Simulation summary

[ωB97M-V//r²SCAN+rVV10] amorphous HfO2 with 6.7 OH per nm², reaction OH* + OctSH → C8H17S* + H2O (OctSH = 1-octanethiol), 2.39 nm² cell (remark: not checked against measurements; one patch of a glass that a learned potential made): reaction energy from the separated reactants to the adsorbed products = -1.29 eV, ΔEr for non-interacting reactants going to non-interacting products = -0.36 eV, energy of the separated products relative to the separated reactants, with surface annealing = -0.57 eV, ΔE_des (gaseous product) = 0.93 eV